First-principles data

| crystal | symmetry | system | functional | remark | result |
|---|---|---|---|---|---|
| RhSi | Pnma | Co migration by the interstitial mechanism, axes b < a < c | DFT (r2SCAN) | - | Bader charge of Co (in the lowest state) -0.84 e; magnetic moment of Co (in the lowest state) 1.00 μB; relaxation volume (in the lowest state) 12.2 Å³; shortest Co-Si distance (in the lowest state) 2.11 Å; shortest Co-Rh distance (in the lowest state) 2.50 Å |
| clean Co(0001) surface | - | surface Co atom (bonded to 9 Co, and to C of the adsorbate; 0.2 Å above the adsorbate-free surface's top heavy atom) beside intact adsorbed MgCp2, coverage 1.19 per nm² | r2SCAN on r2SCAN+rVV10 geometries | partly dissociated, with a bond stretched by over 18%; at best metastable, as a reacted form is lower | Bader charge of Co (ground state) 0.08 e; Bader charge of Co (with the core hole, counting its charge) -0.02 e; local spin moment of Co (ground state) 1.83 μB; local spin moment of Co (with the core hole) 0.48 μB |